r2SCAN run on ordered Mg₀.₂Zn₀.₈Se₀.₆Te₀.₄ (space group Cm, no. 8), -2% biaxial strain in the (001) plane finished: wavenumber of the lowest-lying optical phonon at the Brillouin zone centre (negative if imaginary) = 47.67 cm-1, orientationally averaged electronic relative permittivity εr,∞ = 6.469, orientationally averaged refractive index in the long-wavelength limit = 2.543
HISS run on Li2Al2SeS3 (space group C2) finished: wavenumber of the lowest-lying optical phonon at the Brillouin zone centre (negative if imaginary) = 112.3 cm-1
HSE06 run on CaY2Ru (space group P4/mmm) finished: wavenumber of the lowest-lying optical phonon at the Brillouin zone centre (negative if imaginary) = 75.97 cm-1
HSEsol run on Mg₂Pd₃In (space group R3̄m, no. 166) finished: wavenumber of the lowest-lying optical phonon at the Brillouin zone centre (negative if imaginary) = -34.59 cm-1
PET-OMat-S (machine-learned potential) run on VPt₃Zn₂ (space group P4/mmm, no. 123) finished: wavenumber of the lowest-lying optical phonon at the Brillouin zone centre (negative if imaginary) = 52.56 cm-1
PET-OMat-S+D3(BJ) (machine-learned potential) run on BiSbSTeSe (space group Cm, no. 8), -1% biaxial strain in the (100) plane finished: wavenumber of the lowest-lying optical phonon at the Brillouin zone centre (negative if imaginary) = 40.52 cm-1
SevenNet-l3i5 (machine-learned potential) run on RbCrS₂ (space group R3m, no. 160), +2% biaxial strain in the (10-10) plane finished: wavenumber of the lowest-lying optical phonon at the Brillouin zone centre (negative if imaginary) = 67.29 cm-1
SevenNet-l3i5 (machine-learned potential) run on BaInZn₂Ge (space group Imm2, no. 44) finished: wavenumber of the lowest-lying optical phonon at the Brillouin zone centre (negative if imaginary) = 40.04 cm-1
r2SCAN run on Mg₂CaBN₃ (space group P6₃/mmc, no. 194), -0.5% biaxial strain in the (0001) plane finished: wavenumber of the lowest-lying optical phonon at the Brillouin zone centre (negative if imaginary) = 45.78 cm-1
PBEsol run on Y₂GaGe (space group Amm2, no. 38) finished: wavenumber of the lowest-lying optical phonon at the Brillouin zone centre (negative if imaginary) = 98.70 cm-1, λ = 0.316, electron mean free path λ (300 K) = 5.348 nm
PBEsol run on Ta₂Ag (space group I4/mmm, no. 139) finished: wavenumber of the lowest-lying optical phonon at the Brillouin zone centre (negative if imaginary) = 88.08 cm-1
r2SCAN run on ordered Sc₂Hf₀.₅Zr₀.₅Co₃ (space group I4/mmm, no. 139) finished: wavenumber of the lowest-lying optical phonon at the Brillouin zone centre (negative if imaginary) = 92.84 cm-1
PET-OMat-S (machine-learned potential) run on ThTeF₂ (space group Pmmn, no. 59), -1.6% uniaxial strain along [001] finished: wavenumber of the lowest-lying optical phonon at the Brillouin zone centre (negative if imaginary) = 55.97 cm-1
HSE06+D3 run on Cu₂TeI₆ (space group R3̄, no. 148) finished: wavenumber of the lowest-lying optical phonon at the Brillouin zone centre (negative if imaginary) = 32.68 cm-1
r2SCAN run on NiBi2 (space group C2/m) finished: wavenumber of the lowest-lying optical phonon at the Brillouin zone centre (negative if imaginary) = 52.12 cm-1
optPBE-vdW run on black P (space group Cmce, no. 64), +3% shear strain between [100] and [001] finished: wavenumber of the lowest-lying optical phonon at the Brillouin zone centre (negative if imaginary) = 132.9 cm-1